Calculated properties

formula, symmetry, system, theory, film n at 248 nm, extinction coefficient κ of the film at a wavelength of 248 nm
Ti2C, P42/mnm, "gap: HSE06, wavelength: 248, period: 100, width: 30, height: 150", "r2SCAN, with independent particles", 2.43, 1.67
Ba2BiAlTe3Se2, Pnma, "gap: own, wavelength: 248, period: 100, width: 30, height: 150", "r2SCAN, with independent particles", 2.54, 2.00
Li4Ag2PoTe2, P-3m1, "gap: G0W0, wavelength: 248, period: 100, width: 30, height: 150", "r2SCAN+D4 with the gap of G0W0 from r2SCAN, with independent particles", 2.88, 1.64
Pt5P5HS5Cl2, #9, "gap: HSE06, wavelength: 248, period: 100, width: 30, height: 180", "r2SCAN with the gap of HSE06, with independent particles", 2.78, 1.64
SrLaBi3Nb2O11Te, #4, "gap: HSE06, wavelength: 248, period: 100, width: 30, height: 150", "r2SCAN with the gap of HSE06, with independent particles", 2.68, 1.64
MgGe3N4, #19, "gap: HSE06, wavelength: 248, period: 100, width: 30, height: 150", "r2SCAN+rVV10 with the gap of HSE06, with independent particles", 2.70, 0.72
Tl2Nb2O7, #24, "gap: HSE06, wavelength: 248, period: 100, width: 30, height: 150", "r2SCAN with the gap of HSE06, with independent particles", 3.19, 1.42
Sc3ZrAu4, #229, "gap: HSE06, wavelength: 248, period: 100, width: 30, height: 150", "r2SCAN, with independent particles", 2.63, 1.55